Calculated properties

Formula & System & Theory & Remark & log10 of the reactive sticking coefficient at 300 °C, neglecting site blocking by the layer \\
\hline
*Mo(CH₂CHCHCH₂)₃ → *Mo(CH₂CHCHCH₂)₂(CH₂CHCHCH) + *H on NH*-precovered Mo(110), 9.1 NH* nm⁻² & 1.75 nm² of surface per periodic cell & harmonic transition-state theory on optB88-vdW//rev-vdW-DF2 & the same calculation in rev-vdW-DF2 missed its lab check on clean surfaces' barriers; the layer has a lower arrangement that the search missed; the barrier may be too low, as DFT didn't follow the whole path; any barrier to entering the layer is left out; may be too fast, as any rise to the separated fragments isn't counted & 0.0 \\